Simulation summary

According to DFT (r2SCAN), a regular O atom near the interface of amorphous SiO2 on rutile SnO2(101) (3.7 Å into the amorphous SiO2 from interface 1, total charge +1, reaction: O-H → H on another O, sought towards the channel's middle) (remark: one path at one site in one model; the reactants have a lower arrangement; not checked against measurements) has an energy of reaction (final minus initial state) of -0.63 eV. At the r²SCAN+rVV10 with HSE06 band edges level, Re substituting for Mg in tetragonal MgZnSe2 in P-4m2 (an ordered alloy) (remark: spin-orbit coupling matters here, and is left out; less sure for a partly filled d or f shell; the host's gap may be too narrow) shows a (2+/+) level relative to the valence band maximum of 0.97 eV and a (2+/+) level's depth below the conduction band minimum of 1.98 eV. At the DFT (r2SCAN) level, C on O's site next to a vacancy of O in monoclinic HfO2 in P21/c (on the O site with 4 Hf neighbours at a mean 2.20 Å and the O site with 4 Hf neighbours at a mean 2.20 Å, net spin 1 μB at charge -1 and 0 μB at charge -2, in a metastable form at charge -1) (remark: such energies were too low in their lab check) shows a vertical PL energy, conduction band electron captured by the defect at q = -1 of 0.15 eV and an optical ionization energy (vertical) for electron detrapping from charge -2 of 1.81 eV. At the DFT (r2SCAN) level, Ni at the Mo/TiN coincidence phase boundary, (110) plane of Mo against the N-terminated (111) plane of TiN (one solute atom per 0.98 nm², matched at 14:13 surface cells, rotated by 0.8°, TiN strained by 0.2% and -2.7%) (remark: not checked against measurements; an idealized interface, with no sites tried inside the TiN; the fracture surfaces are metastable) shows a surface segregation energy E_seg^surf relative to substitution in bulk Mo, solute on the Mo fracture surface (negative if bound) of -1.14 eV. At the HSE06-D3//r²SCAN+rVV10 level, dicobalt hexacarbonyl tert-butylacetylene adsorbed on bare Si(100), with buckled dimers (p(2×2)) (coverage 0.42 per nm², intact) (remark: the same calculation in r2SCAN+rVV10 missed its lab check; partly dissociated, with a bond stretched by over 18%) shows an E_slab+ads − E_slab − E_ads,free of -3.45 eV. According to hybrid DFT (HSE06), Zn0.67Mg0.33O (wurtzite), Ca content 16.7% of cation sites (stress-free, one quasi-random Zn24Mg16Ca8O48 cell) (remark: not checked against measurements) has a longitudinal bulk acoustic wave velocity along the c axis, open circuit of 6.50 km s⁻¹. At the r²SCAN+rVV10 level, (In, La)-codoped w-AlN with In on 16.7% and La on 16.7% of cation sites (stress-free, one quasi-random Al32In8La8N48 cell, single domain) (remark: not checked against measurements) shows a stiffness tensor element c11 of 256 GPa, a stiffness tensor element c12 of 122 GPa, a stiffness tensor element c13 of 99 GPa, a stiffness tensor element c33 of 284 GPa and a stiffness tensor element c44 of 70 GPa. At the DFT (LDA) level, perovskite-type SrZrO3 co-doped on the Zr sublattice with 1 In and 1 Ta per 8 formula units (lowest arrangement found, stress-free, space group P-1, pseudocubic axes a ≤ b ≤ c, single domain at 0 K and fixed strain) (remark: the same calculation in r2SCAN+rVV10 missed its lab check) shows a mean static relative permittivity of 32.6, a static dielectric constant along a of 35.4, a zero-frequency dielectric constant for E ∥ b of 32.7 and a static dielectric tensor component εcc of 29.5.